Calculated properties

r2SCAN predicts that PbSnSSe in Pmm2, No. 25 (sheared by +4.5% between the [010] and [100] axes) (remark: without LO-TO splitting) has a highest optical phonon frequency at Γ of 177 cm⁻¹.

PBE predicts that fluorite-type CoSi2 (biaxial ε∥ = -0.8%, (001) plane) has a near-Fermi-level density of states (DOS, window half-width ≈ 0.2 eV) of 0.337 states/eV per atom and an average vF of 7.511 10⁵ m/s.

PBEsol predicts that chalcopyrite AgGaSe2 (biaxial ε∥ = -3.6%, (001) plane) has a softest optical mode frequency at q = 0 (negative if unstable) of 22.92 cm⁻¹.

r2SCAN predicts that cubic PbTiO3 in Pm-3m, No. 221 (Pmmm initial structure) has an energy per atom referenced to the Pm-3m structure of 0.00 meV per atom.

PBEsol gives the Mg-Mn-Sn compound MgMn6Sn6 in P6/mmm, No. 191 (AFM, alternating (0001) planes) an average volume per atom of 16.9 Å³/atom.

PBEsol gives La2FeAlO6 in R-3 (-3% uniaxial strain along [0001]) an average volume per atom of 10.7 Å³/atom.

mBJ gives the aluminum nitride AlN (at the lattice parameters of GaN) a calculated Eg (direct) of 4.384 eV. As measured, unstrained AlN (wurtzite, P63mc) has a band gap of 6.28 eV (300 K).

r2SCAN gives the lutetium bismuth aluminum oxide LuBiAl2O6 in P4/mmm, No. 123 (remark: doubtful) a directional harmonic mean hole mass ⟨1/mh*⟩⁻¹ of 1.017 m0.